formula	space group	case	theory	remark	result
hafnium dioxide	#29	Ti substitutional on Hf, charge +1, spin 1/2, about C1 symmetry, nucleus: O with 1 Ti at 1.89 Å and 2 Hf at 2.22 to 2.52 Å, 2.29 Å from the atom with the most spin	r2SCAN on HSE06 geometries	a lower, rearranged state exists; the electron may be partly the host's own	electric quadrupole interaction constant eQV_zz/h of O-17 -5.43 MHz; Voronoi spin population of the atom 0.371 electrons
monoclinic ZrO2	P21/c	F on O's site next to Ti on Zr's site, charge -1, spin 1, on the O site with 3 Zr at a mean 2.09 Å, about C1 symmetry, nucleus: O with 3 Zr at 2.12 to 2.20 Å and 1 Ti at 2.29 Å, 2.29 Å from the atom with the most spin	PBEsol on HSE06 geometries	the sign means little, as η is near 1	electric quadrupole interaction constant eQV_zz/h of O-17 -1.00 MHz